a-InGaZnO (In:Ga:Zn = 3:1:1), In atom (bonded to 5 O; to 6 O without the defect; 2.41 Å from the defect) at an O vacancy holding one H (charge +1; as H on metal; the missing O was bonded to 3 In and 1 Zn; nearest metals In at 2.1 Å, In at 2.2 Å, Zn at 2.2 Å, In at 2.4 Å and Ga at 2.9 Å); r²SCAN (remark: not checked against measurements; a learned potential made the glass; without the cell's charged background, about 0.2 eV higher per unit of positive charge; with the core hole its sign may differ); initial-state In 1s binding-energy shift (relative to its element's mean in the defect-free film) 0.37 eV; initial-state In 1s binding-energy shift (relative to the same atom without the defect) 0.48 eV
a-InGaZnO (In:Ga:Zn = 3:1:2), In atom (with a share of the trapped electrons; neighbours O at 2.10, 2.14, 2.21 and 2.22 Å; nearest metal Zn at 3.10 Å; 1.92 Å from the defect) at an O vacancy (charge 0; the missing O was bonded to 3 In; nearest metals In at 1.9 Å, In at 1.9 Å, In at 2.3 Å, Zn at 3.5 Å and Zn at 3.5 Å); r²SCAN (remark: not checked against measurements; a learned potential made the glass; with the core hole its sign may differ); initial-state In 1s binding-energy shift (relative to its element's mean in the defect-free film) 0.37 eV; initial-state In 1s binding-energy shift (relative to the same atom without the defect) 0.52 eV
a-InGaZnO (In:Ga:Zn = 2:3:1), In atom (bonded to 5 O; to 6 O without the defect; 3.58 Å from the defect) at interstitial H (charge -1; as a hydroxyl; nearest metals Zn at 2.4 Å, Ga at 2.6 Å, In at 2.7 Å, In at 2.8 Å and Ga at 3.0 Å); r²SCAN (remark: not checked against measurements; a learned potential made the glass; it may ionize in a larger cell; metals trap two of the electrons, and in HSE06 such forms are almost never as stable as charge +1; without the cell's charged background, about 0.2 eV higher per unit of positive charge; with the core hole its sign may differ); initial-state In 1s binding-energy shift (relative to its element's mean in the defect-free film) 0.37 eV; initial-state In 1s binding-energy shift (relative to the same atom without the defect) 0.41 eV
indium zinc oxide (amorphous, 1 In per 2 Zn), In atom (bonded to 6 O and 1 H; to 6 O without the defect; 2.19 Å from the defect) at interstitial H (charge -1; as H on metal; nearest metals Zn at 1.6 Å, In at 2.2 Å, Zn at 2.4 Å, In at 3.1 Å and Zn at 3.1 Å); r²SCAN (remark: not checked against measurements; a learned potential made the glass; usually not the lowest form at this charge; without the cell's charged background, about 0.2 eV higher per unit of positive charge; with the core hole its sign may differ); initial-state In 1s binding-energy shift (relative to its element's mean in the defect-free film) -0.08 eV; initial-state In 1s binding-energy shift (relative to the same atom without the defect) 0.12 eV
amorphous In-Zn oxide (In:Zn = 5:1), In atom (bonded to 6 O; 3.20 Å from the defect) at an O vacancy (charge +2; the missing O was bonded to 3 In; nearest metals In at 2.3 Å, In at 2.4 Å, In at 2.4 Å, In at 3.2 Å and In at 3.5 Å); r²SCAN (remark: not checked against measurements; a learned potential made the glass; without the cell's charged background, about 0.2 eV higher per unit of positive charge; with the core hole its sign may differ); initial-state In 1s binding-energy shift (relative to its element's mean in the defect-free film) 0.37 eV; initial-state In 1s binding-energy shift (relative to the same atom without the defect) 0.06 eV
amorphous In-Ga oxide (In:Ga = 1:1), In atom (bonded to 5 O; to 6 O without the defect; 3.44 Å from the defect) at an O vacancy with one H 3.4 Å away (charge -1; as H on metal; the missing O was bonded to 3 In and 1 Ga; the metals nearest to the vacant site are In at 1.5 Å, In at 2.0 Å, Ga at 2.2 Å, In at 3.3 Å and Ga at 3.6 Å); r²SCAN (remark: not checked against measurements; a learned potential made the glass; metals trap two of the electrons, and in HSE06 such forms are almost never as stable as charge +1; without the cell's charged background, about 0.2 eV higher per unit of positive charge; with the core hole its sign may differ); initial-state In 1s binding-energy shift (relative to its element's mean in the defect-free film) 0.35 eV; initial-state In 1s binding-energy shift (relative to the same atom without the defect) 0.14 eV
a-InGaZnO (In:Ga:Zn = 4:1:1), In atom (bonded to 5 O; to 6 O without the defect; 2.54 Å from the defect) at an O vacancy (charge +2; the missing O was bonded to 3 In; nearest metals In at 2.3 Å, In at 2.5 Å, In at 2.8 Å, In at 3.0 Å and In at 3.1 Å); r²SCAN (remark: not checked against measurements; a learned potential made the glass; without the cell's charged background, about 0.2 eV higher per unit of positive charge; with the core hole its sign may differ); initial-state In 1s binding-energy shift (relative to its element's mean in the defect-free film) -0.10 eV; initial-state In 1s binding-energy shift (relative to the same atom without the defect) 0.48 eV
a-InGaZnO (In:Ga:Zn = 10:1:1), In atom (neighbours O at 2.08, 2.10, 2.17, 2.19 and 2.23 Å; nearest metal Zn at 3.15 Å; 2.33 Å from the defect) at an O vacancy (charge +2; the missing O was bonded to 2 In and 1 Zn; nearest metals Zn at 1.9 Å, In at 2.2 Å, In at 2.3 Å, In at 3.2 Å and In at 3.5 Å); r²SCAN (remark: not checked against measurements; a learned potential made the glass; without the cell's charged background, about 0.2 eV higher per unit of positive charge; with the core hole its sign may differ); initial-state In 1s binding-energy shift (relative to its element's mean in the defect-free film) 0.44 eV; initial-state In 1s binding-energy shift (relative to the same atom without the defect) 0.65 eV
a-InGaZnO (In:Ga:Zn = 1:2:1), In atom (bonded to 6 O; 3.34 Å from the defect) at interstitial H (charge -1; as H on metal; nearest metals Zn at 1.6 Å, Zn at 1.8 Å, Zn at 2.9 Å, In at 3.3 Å and Ga at 3.5 Å); r²SCAN (remark: not checked against measurements; a learned potential made the glass; usually not the lowest form at this charge; includes a lasting rearrangement of the glass; without the cell's charged background, about 0.2 eV higher per unit of positive charge; with the core hole its sign may differ); initial-state In 1s binding-energy shift (relative to its element's mean in the defect-free film) 0.23 eV; initial-state In 1s binding-energy shift (relative to the same atom without the defect) 0.00 eV
a-InGaZnO (In:Ga:Zn = 2:1:1), In atom (bonded to 6 O; 2.74 Å from the defect) at interstitial H (charge +1; as a hydroxyl; nearest metals Zn at 2.5 Å, In at 2.5 Å, Ga at 2.7 Å, In at 2.7 Å and In at 2.9 Å); r²SCAN (remark: not checked against measurements; a learned potential made the glass; includes a lasting rearrangement of the glass; without the cell's charged background, about 0.2 eV higher per unit of positive charge; with the core hole its sign may differ); initial-state In 1s binding-energy shift (relative to its element's mean in the defect-free film) -0.45 eV; initial-state In 1s binding-energy shift (relative to the same atom without the defect) -0.07 eV
a-InGaZnO4 (cooling rate 3 K/ps), In atom (bonded to 5 O; 2.86 Å from the defect) at an O vacancy (charge +2; the missing O was bonded to 2 In and 1 Ga; nearest metals Ga at 2.3 Å, In at 2.5 Å, Zn at 2.6 Å, In at 2.9 Å and Zn at 3.2 Å); r²SCAN (remark: not checked against measurements; a learned potential made the glass; includes a lasting rearrangement of the glass; without the cell's charged background, about 0.2 eV higher per unit of positive charge; with the core hole its sign may differ); initial-state In 1s binding-energy shift (relative to its element's mean in the defect-free film) 0.57 eV; initial-state In 1s binding-energy shift (relative to the same atom without the defect) 0.15 eV
a-InGaZnO (In:Ga:Zn = 1:3:2), In atom (bonded to 5 O; 3.13 Å from the defect) at an O vacancy (charge 0; the missing O was bonded to 2 In and 2 Zn; nearest metals Zn at 1.4 Å, In at 1.8 Å, Zn at 2.3 Å, In at 3.1 Å and Zn at 3.2 Å); r²SCAN (remark: not checked against measurements; a learned potential made the glass; with the core hole its sign may differ); initial-state In 1s binding-energy shift (relative to its element's mean in the defect-free film) 0.70 eV; initial-state In 1s binding-energy shift (relative to the same atom without the defect) 0.34 eV
indium zinc oxide (amorphous, 2 In per 1 Zn), In atom (with a share of the trapped electrons; neighbours O at 2.18, 2.18 and 2.21 Å; nearest metal Zn at 2.76 Å; 2.22 Å from the defect) at an O vacancy (charge 0; the missing O was bonded to 1 In and 3 Zn; nearest metals Zn at 1.9 Å, In at 2.2 Å, Zn at 2.3 Å, Zn at 2.3 Å and In at 3.3 Å); r²SCAN (remark: not checked against measurements; a learned potential made the glass; includes a lasting rearrangement of the glass; with the core hole its sign may differ); initial-state In 1s binding-energy shift (relative to its element's mean in the defect-free film) 0.53 eV; initial-state In 1s binding-energy shift (relative to the same atom without the defect) 0.41 eV
amorphous In-Ga oxide (In:Ga = 1:2), In atom (neighbours O at 2.02, 2.07, 2.17, 2.18 and 2.24 Å; nearest metal Ga at 3.08 Å; 3.07 Å from the defect) at an O vacancy (charge +2; the missing O was bonded to 1 In and 2 Ga; nearest metals Ga at 2.4 Å, In at 2.5 Å, Ga at 2.5 Å, In at 3.1 Å and Ga at 3.6 Å); r²SCAN (remark: not checked against measurements; a learned potential made the glass; includes a lasting rearrangement of the glass; without the cell's charged background, about 0.2 eV higher per unit of positive charge; with the core hole its sign may differ); initial-state In 1s binding-energy shift (relative to its element's mean in the defect-free film) 0.05 eV; initial-state In 1s binding-energy shift (relative to the same atom without the defect) -0.48 eV
amorphous In-Ga oxide (In:Ga = 1:5), In atom (bonded to 5 O; 3.61 Å from the defect) at an O vacancy holding one H (charge -1; as H on metal; the missing O was bonded to 3 Ga; nearest metals Ga at 2.0 Å, Ga at 2.2 Å, Ga at 2.2 Å, Ga at 3.4 Å and In at 3.5 Å); r²SCAN (remark: not checked against measurements; a learned potential made the glass; it may ionize in a larger cell; metals trap two of the electrons, and in HSE06 such forms are almost never as stable as charge +1; without the cell's charged background, about 0.2 eV higher per unit of positive charge; with the core hole its sign may differ); initial-state In 1s binding-energy shift (relative to its element's mean in the defect-free film) 0.09 eV; initial-state In 1s binding-energy shift (relative to the same atom without the defect) -0.08 eV
indium zinc oxide (amorphous, 1 In per 3 Zn), In atom (neighbours O at 2.07, 2.12 and 2.17 Å; H at 1.73 Å; nearest metal Zn at 3.23 Å; 1.73 Å from the defect) at an O vacancy holding one H (charge -1; as H on metal; the missing O was bonded to 3 In and 1 Zn; nearest metals Zn at 1.8 Å, In at 1.9 Å, Zn at 2.0 Å, In at 2.8 Å and In at 3.7 Å); r²SCAN (remark: not checked against measurements; a learned potential made the glass; it may ionize in a larger cell; metals trap two of the electrons, and in HSE06 such forms are almost never as stable as charge +1; includes a lasting rearrangement of the glass; without the cell's charged background, about 0.2 eV higher per unit of positive charge; with the core hole its sign may differ); initial-state In 1s binding-energy shift (relative to its element's mean in the defect-free film) -0.17 eV; initial-state In 1s binding-energy shift (relative to the same atom without the defect) -0.15 eV